First-principles data

* near-interface oxygen vacancy in a-HfO2/a-SiO2, 1.3 Å into the amorphous HfO2 from interface 2, total charge +1, reaction: H in the O vacancy → the vacancy + H on a nearby anion: HSE06 + transition-state theory with a kT/h prefactor (remark: one path at one site in one model; not checked against measurements) decadic logarithm of the forward rate constant in 1/s, corrected for zero-point energy, at 125 °C -23.1, decadic logarithm of the forward rate constant in 1/s, corrected for zero-point energy, at 400 °C -8.2
* near-interface Si dangling bond with three C back-bonds at SiO2 on both polar faces of 4H-SiC, in model 3, 0.6 Å into the 4H-SiC from interface 1, the Si face, (0001), of 4H-SiC against SiO2, total charge 0, reaction: Si• + NH3 → Si-NH2 + H: r2SCAN+rVV10 + transition-state theory with a kT/h prefactor (remark: one path at one site in one model; the bonds that change differ from those named; the released atom ends up bonded, not free; not checked against measurements) decadic logarithm of the forward rate constant in 1/s, corrected for zero-point energy, at 125 °C 7.2, decadic logarithm of the forward rate constant in 1/s, corrected for zero-point energy, at 400 °C 9.8, log10(k_reverse [s⁻¹]) at 125 °C, incl. ZPE -6.9, log10(k_reverse [s⁻¹]) at 400 °C, incl. ZPE 1.5
* Si dangling bond back-bonded to two Si and one O near the HfSiO4/Si(001) interface, 0.7 Å into the Si from interface 1, the upper (001) face of Si against HfSiO4, total charge +1, reaction: Si-H + H in a bond of the channel → bare Si + H2: HSE06 + transition-state theory with a kT/h prefactor (remark: one path at one site in one model; the reactants have a lower arrangement; this method missed its lab check) decadic logarithm of the forward rate constant in 1/s, corrected for zero-point energy, at 125 °C 1.9, decadic logarithm of the forward rate constant in 1/s, corrected for zero-point energy, at 400 °C 6.6
* an O vacancy near the interface of amorphous HfO2 on monolayer MoS2, 6.1 Å into the amorphous HfO2 from interface 1, total charge +2, reaction: H in the O vacancy + H on a nearby anion → the vacancy + H2: r2SCAN+rVV10 + transition-state theory with a kT/h prefactor (remark: one path at one site in one model; the reactants have a lower arrangement; not checked against measurements) decadic logarithm of the forward rate constant in 1/s, corrected for zero-point energy, at 125 °C 10.1, decadic logarithm of the forward rate constant in 1/s, corrected for zero-point energy, at 400 °C 11.5
* unbroken Si–Si bond near the interface of SiO2 with relaxed Si0.5Ge0.5(001), 0.7 Å into the Si0.5Ge0.5 from interface 2, total charge 0, reaction: Si-Si + H2 → Si-H + H-Si: r2SCAN+rVV10 + transition-state theory with a kT/h prefactor (remark: one path at one site in one model; not checked against measurements) decadic logarithm of the forward rate constant in 1/s, corrected for zero-point energy, at 125 °C -12.0, decadic logarithm of the forward rate constant in 1/s, corrected for zero-point energy, at 400 °C -1.6, log10(k_reverse [s⁻¹]) at 125 °C, incl. ZPE 0.2, log10(k_reverse [s⁻¹]) at 400 °C, incl. ZPE 5.6